crystal; space group; case; method; remark; result
bixbyite indium(III) oxide; Ia-3; Ce_In center, site 24d at 0.28 0 0.25, in the growth that favours it most; r2SCAN with HSE06 band edges; further charges may be stable; formation energy for EF in the middle of the band gap -0.69 eV
cerussite (lead carbonate); Pnma; O_i center; HSE; -; "(2+/0) transition level above the valence band 0.92 eV; (2+/0) transition level below the conduction band 3.70 eV; (0/2−) transition level above the valence band 1.91 eV; (0/2−) transition level below the conduction band 2.72 eV"
AuOF; R-3; H_i center; DD-RSH-CAM; further charges may be stable; "(1+/0) donor level above the valence band 2.72 eV; (1+/0) donor level below the conduction band 2.49 eV"
AgZnGaS3 (silver zinc gallium sulfide); Cm; Ga_Zn center; r2SCAN with HSE06 band edges; -; "(1+/0) donor level above the valence band 1.90 eV; (1+/0) donor level below the conduction band 0.03 eV"